Compound	Symmetry	System	Functional	Result
O1 Sb2 Se2	#12	-	HSE06 hybrid DFT	theoretical bandgap energy 1.42 eV
Ge3 La1 Ni1	#65	(111) slab, no spin	r2SCAN meta-GGA	surface energy per unit area 1.07 J/m²